Calculated properties

crystal & space group & method & result \\
\hline
OSc$_{3}$Sn & P4/mbm, tetragonal & PBEsol & C$_{33}$ 111.6 GPa; C$_{44}$ 45.12 GPa; VRH Poisson's ratio 0.329; longitudinal wave velocity of the polycrystalline aggregate 5.493 km/s; aggregate shear-wave velocity V$_{S}$ 2.775 km/s; Θ$_{D}$ (elastic) 360.1 K \\
Ca4GaP & P4/mmm & PBEsol & C$_{33}$ 79.74 GPa; C$_{44}$ 15.30 GPa; VRH Poisson's ratio 0.273 \\
N$_{4}$Sc$_{4}$Zr & I4/m, tetragonal & PBEsol & C$_{33}$ 351.1 GPa; C$_{44}$ 121.9 GPa; VRH Poisson's ratio 0.213; longitudinal wave velocity of the polycrystalline aggregate 8.531 km/s; aggregate shear-wave velocity V$_{S}$ 5.149 km/s; Θ$_{D}$ (elastic) 727.5 K \\
Ag$_{2}$LaY$_{3}$ & P4/mmm, tetragonal & PBEsol & C$_{33}$ 66.14 GPa; C$_{44}$ 36.02 GPa; VRH Poisson's ratio 0.274; longitudinal wave velocity of the polycrystalline aggregate 3.620 km/s; aggregate shear-wave velocity V$_{S}$ 2.020 km/s; Θ$_{D}$ (elastic) 225.3 K \\